Task: estimate the PBEsol result for 24R-CSi (biaxial ε∥ = -0.75%, (0001) plane).
Answer: ε⊥ (normal to the (0001) plane) 0.161 %

Q: What does PBE give for ordered Hf0.25Zr0.25Ti0.5O2 [C222] (+3% uniaxial deformation along [010], cell otherwise fixed)?
A: The strain energy Es is 7.005 meV per atom and the uniaxial stress (tension positive) is 6.013 GPa.